Simulation summary

A neutral Ba vacancy defect in Ba<sub>2</sub>Pd<sub>6</sub>GeAs (space group R-3m, rhombohedral) (30-site supercell, all Δμ = 0 relative to the elemental phases) was studied in PET-OMAD-S (machine-learned potential), where its defect formation energy equals 3.55 eV.
Within r2SCAN, a neutral C interstitial defect in SrPt<sub>6</sub>Ga<sub>4</sub> (space group P-6m2, hexagonal) (33-site supercell, all Δμ = 0 relative to the elemental phases) is found to have a defect formation energy of 3.39 eV.
A neutral Ru vacancy defect in Nb<sub>2</sub>Ru (space group I4/mmm, tetragonal) (ruthenium-rich, 27 atoms/cell) was studied in PBEsol, where its defect formation energy equals 2.40 eV.
A neutral Ca vacancy defect (9-fold site) in Ca<sub>5</sub>Cu<sub>2</sub>In (space group Fmmm, orthorhombic) (32-site supercell, all Δμ = 0 relative to the elemental phases) was studied in LDA (remark: doubtful: it includes the strain energy of another functional's geometry), where its defect formation energy equals 1.89 eV.
A neutral Al vacancy (next to 8 Al and 5 Cu) in AgCu2Al5 (space group Cm) (24-atom cell, from the pure elements) was studied in r2SCAN, where its defect formation energy equals 1.27 eV.
Within HSE06, a neutral P vacancy defect in KH<sub>3</sub>Cu<sub>2</sub>P<sub>2</sub>O<sub>8</sub>F<sub>2</sub> (space group C2/m, monoclinic) (36-site supercell, all Δμ = 0 relative to the elemental phases) (remark: doubtful: it includes the strain energy of another functional's geometry) is found to have a defect formation energy of 12.15 eV.
Within HSE06, neutral interstitial Sb in Ba<sub>5</sub>Sb<sub>3</sub> (space group P6<sub>3</sub>/mcm, hexagonal) (antimony-rich, 32 atoms/cell) (remark: doubtful: it includes the strain energy of another functional's geometry) is found to have a defect formation energy of -1.70 eV.
Neutral interstitial La in LaAu<sub>6</sub>Si<sub>2</sub> (space group P4/mmm, tetragonal) (36-site supercell, all Δμ = 0 relative to the elemental phases) was studied in PET-OMat-S (machine-learned potential) (remark: doubtful: the cell, or its vacuum, may be too small for this result), where its defect formation energy equals 1.84 eV.
Within r2SCAN+D3(BJ), a neutral Nb vacancy defect in NbS<sub>2</sub>F<sub>2</sub> (space group P-1, triclinic) (30-site supercell, all Δμ = 0 relative to the elemental phases) is found to have a defect formation energy of 6.05 eV.
Neutral interstitial Hg in CdHg<sub>2</sub>Zn<sub>3</sub>Te<sub>6</sub> (space group Cm, monoclinic) (36-site supercell, all Δμ = 0 relative to the elemental phases) was studied in PBEsol, where its defect formation energy equals 1.47 eV.
A neutral N vacancy (5-fold site) in Hf3Zr3TaN8 (space group R-3m) (30-atom cell, from the pure elements) was studied in MACE-MPA-0 (machine-learned potential), where its defect formation energy equals 3.32 eV.
Within r2SCAN, a neutral Sn vacancy defect (site 5 of 5) in La<sub>3</sub>ScSn<sub>12</sub> (space group P4/mmm, tetragonal) (32-site supercell, all Δμ = 0 relative to the elemental phases) is found to have a defect formation energy of 0.27 eV.
A neutral Ge vacancy defect (site 1 of 2) in LaYFe<sub>2</sub>CGe<sub>2</sub> (space group Cm, monoclinic) (28-site supercell, all Δμ = 0 relative to the elemental phases) was studied in r2SCAN (remark: doubtful), where its defect formation energy equals 1.17 eV.
A neutral Nb vacancy defect (site 2 of 2) in TaNbP<sub>2</sub> (space group Pc, monoclinic) (32-site supercell, all Δμ = 0 relative to the elemental phases) was studied in r2SCAN+SOC (remark: doubtful: it includes the strain energy of another functional's geometry), where its defect formation energy equals 4.75 eV.
Within r2SCAN+D3(BJ), neutral interstitial In in Sr<sub>3</sub>Ag<sub>2</sub>In<sub>9</sub> (space group C2/m, monoclinic) (28-site supercell, all Δμ = 0 relative to the elemental phases) is found to have a defect formation energy of 1.56 eV.
A neutral Ni-on-W antisite in WRu2Ni (space group P4/mmm) (32-atom cell, from the pure elements) was studied in r2SCAN+rVV10, where its defect formation energy equals 1.25 eV.